Simulation summary

InGaAl4P6 [P3m1], -3% biaxial strain in the (0001) plane / SevenNet-l3i5+D3(BJ) (machine-learned potential) / E<sub>strain</sub>: 21.35 meV/atom / average in-plane stress (σ<sub>xx</sub> + σ<sub>yy</sub>)/2 (tensile > 0): -5.649 GPa
GaIn<sub>2</sub>N<sub>3</sub> [No. 164], biaxially strained by +2% in the (0001) plane, cell otherwise fixed / PET-OMat-S+D3(BJ) (machine-learned potential) / E<sub>strain</sub>: 12.71 meV/atom / average in-plane stress (σ<sub>xx</sub> + σ<sub>yy</sub>)/2 (tensile > 0): 8.300 GPa
MgO [No. 225], +1.5% [111] uniaxial strain / PET-OMat-S (machine-learned potential) / E<sub>strain</sub>: 2.194 meV/atom / uniaxial stress (+ tensile, − compressive): 4.840 GPa
ordered Cd<sub>0.5</sub>Zn<sub>0.5</sub>S<sub>0.5</sub>Se<sub>0.5</sub> [No. 25], ε<sub>biax</sub> = -1.2% in the (001) plane / optPBE-vdW / E<sub>strain</sub>: 1.492 meV/atom / average in-plane stress (σ<sub>xx</sub> + σ<sub>yy</sub>)/2 (tensile > 0): -0.690 GPa
In2O3 [R-3], +0.75% shear strain between [11-20] and [1-100] / MACE-MPA-0+D3(BJ) (machine-learned potential) / E<sub>strain</sub>: 0.173 meV/atom / τ: 0.539 GPa
Ir<sub>5</sub>Re [No. 65], ε<sub>biax</sub> = -1.5% in the (001) plane / PET-OMAD-S (machine-learned potential) / E<sub>strain</sub>: 14.28 meV/atom / average in-plane stress (σ<sub>xx</sub> + σ<sub>yy</sub>)/2 (tensile > 0): -11.22 GPa
BiCoZr [No. 216], -1% [110] uniaxial strain / r²SCAN / E<sub>strain</sub>: 1.007 meV/atom / uniaxial stress (+ tensile, − compressive): -1.643 GPa
α′-InAg<sub>3</sub>, +3.38% shear deformation between [001] and [110] / r2SCAN+SOC (remark: doubtful) / E<sub>strain</sub>: 0.895 meV/atom
ordered BeHg<sub>2</sub>Te<sub>0.5</sub>Se<sub>2.5</sub> [No. 8], biaxially strained by -4.5% in the (001) plane, cell otherwise fixed / PET-OMAD-S+D3(BJ) (machine-learned potential) / E<sub>strain</sub>: 45.89 meV/atom / average in-plane stress (σ<sub>xx</sub> + σ<sub>yy</sub>)/2 (tensile > 0): -7.440 GPa
L10 PtV, under uniaxial strain of +2% in the [001] direction, other dimensions fixed / MEAM (force field) / E<sub>strain</sub>: 8.414 meV/atom / uniaxial stress (+ tensile, − compressive): 8.773 GPa
AlBP<sub>2</sub> [No. 115], under uniaxial strain of -1.5% in the [110] direction, other dimensions fixed / PBEsol / E<sub>strain</sub>: 2.087 meV/atom / uniaxial stress (+ tensile, − compressive): -2.614 GPa
Cu2O [Pn-3m], +1% biaxial strain in the (110) plane / PBEsol+U / E<sub>strain</sub>: 0.258 meV/atom / average in-plane stress (σ<sub>xx</sub> + σ<sub>yy</sub>)/2 (tensile > 0): 0.361 GPa
ordered Sn<sub>0.375</sub>Si<sub>0.125</sub>Ge<sub>0.5</sub> [No. 8], -1.5% [001] uniaxial strain / PET-OMat-S (machine-learned potential) / E<sub>strain</sub>: 1.401 meV/atom / uniaxial stress (+ tensile, − compressive): -1.040 GPa
NaHClBr [Cm], +1.5% biaxial strain in the (100) plane / r2SCAN+D3(BJ) / E<sub>strain</sub>: -1.950 meV/atom / average in-plane stress (σ<sub>xx</sub> + σ<sub>yy</sub>)/2 (tensile > 0): -1.166 GPa
Sc<sub>3</sub>YO<sub>8</sub> [No. 8], ε<sub>biax</sub> = +1.6% in the (010) plane / SevenNet-l3i5 (machine-learned potential) / E<sub>strain</sub>: 4.249 meV/atom / average in-plane stress (σ<sub>xx</sub> + σ<sub>yy</sub>)/2 (tensile > 0): 3.725 GPa
Ga<sub>3</sub>In<sub>2</sub>NAs<sub>4</sub> [No. 160], biaxially strained by +3% in the (0001) plane, cell otherwise fixed / PET-OMat-S (machine-learned potential) / E<sub>strain</sub>: 17.64 meV/atom / average in-plane stress (σ<sub>xx</sub> + σ<sub>yy</sub>)/2 (tensile > 0): 3.746 GPa
TaNbCu3Al3 [P4mm], +3% biaxial strain in the (001) plane, other dimensions held / PET-OMAD-S (machine-learned potential) / E<sub>strain</sub>: 23.77 meV/atom / average in-plane stress (σ<sub>xx</sub> + σ<sub>yy</sub>)/2 (tensile > 0): 8.185 GPa
Ni<sub>2</sub>SiO<sub>4</sub> spinel, ε<sub>biax</sub> = +1.6% in the (110) plane / rigid-ion Morse (force field) / E<sub>strain</sub>: 5.676 meV/atom / average in-plane stress (σ<sub>xx</sub> + σ<sub>yy</sub>)/2 (tensile > 0): 5.878 GPa
ordered Cd<sub>0.25</sub>Zn<sub>0.75</sub>Se<sub>0.75</sub>Te<sub>0.25</sub> [No. 8], -3% [001] uniaxial strain / r²SCAN / E<sub>strain</sub>: 4.286 meV/atom / uniaxial stress (+ tensile, − compressive): -1.758 GPa
PtCs<sub>2</sub>F<sub>4</sub>Cl<sub>2</sub> [No. 139], -1% [001] uniaxial strain / r²SCAN / E<sub>strain</sub>: 0.147 meV/atom / uniaxial stress (+ tensile, − compressive): -0.206 GPa
Tl2PdCl3Br [Amm2], -0.8% uniaxial strain along [001] / PBEsol / E<sub>strain</sub>: 0.106 meV/atom / uniaxial stress (+ tensile, − compressive): -0.140 GPa
rock-salt GaN [Fm-3m], +1.5% biaxial strain in the (110) plane / GFN1-xTB (tight binding) / E<sub>strain</sub>: 3.154 meV/atom / average in-plane stress (σ<sub>xx</sub> + σ<sub>yy</sub>)/2 (tensile > 0): 2.865 GPa
CaZnOS [P63mc], +1.5% uniaxial strain along [11-20], other dimensions held / r²SCAN / E<sub>strain</sub>: 1.649 meV/atom / uniaxial stress (+ tensile, − compressive): 2.006 GPa
Al<sub>4</sub>GaInP<sub>2</sub>As<sub>4</sub> [No. 8], ε<sub>biax</sub> = +1% in the (100) plane / r²SCAN / E<sub>strain</sub>: 2.401 meV/atom / average in-plane stress (σ<sub>xx</sub> + σ<sub>yy</sub>)/2 (tensile > 0): 1.658 GPa
SC16 GaAs, ε<sub>biax</sub> = +0.75% in the (111) plane / GFN1-xTB (tight binding) / E<sub>strain</sub>: 0.800 meV/atom / average in-plane stress (σ<sub>xx</sub> + σ<sub>yy</sub>)/2 (tensile > 0): 0.758 GPa
Y<sub>2</sub>CBr<sub>2</sub> [No. 166], +3.6% shear deformation between [11-20] and [0001] / PET-MAD-S 1.6+D3(BJ) (machine-learned potential) / E<sub>strain</sub>: 0.872 meV/atom / τ: 0.327 GPa
LuScAs2O8 [I-4m2], +1.5% shear strain between [001] and [100] / LDA / E<sub>strain</sub>: 0.650 meV/atom / τ: 1.172 GPa
27R-SiC, -1% [0001] uniaxial strain / PET-OMat-S (machine-learned potential) / E<sub>strain</sub>: 1.767 meV/atom / uniaxial stress (+ tensile, − compressive): -5.397 GPa
rock-salt GaTe [No. 225], +2.25% shear deformation between [001] and [110] / PET-MAD-S 1.6 (machine-learned potential) / E<sub>strain</sub>: 1.038 meV/atom / τ: 0.585 GPa
ordered Hg<sub>0.5</sub>Cd<sub>0.5</sub>Se<sub>0.75</sub>Te<sub>0.25</sub> [No. 6], ε<sub>biax</sub> = +1.5% in the (100) plane / SG4 / E<sub>strain</sub>: 2.986 meV/atom / average in-plane stress (σ<sub>xx</sub> + σ<sub>yy</sub>)/2 (tensile > 0): 1.118 GPa
Mg2SSe [P-4m2], +2.4% uniaxial strain along [001], other dimensions held / r²SCAN / E<sub>strain</sub>: 2.899 meV/atom / uniaxial stress (+ tensile, − compressive): 1.635 GPa
ordered LiGaS<sub>1.5</sub>Se<sub>0.5</sub> [No. 5], +2.25% shear deformation between [001] and [010] / SevenNet-0 (machine-learned potential) / E<sub>strain</sub>: 0.700 meV/atom / τ: 0.467 GPa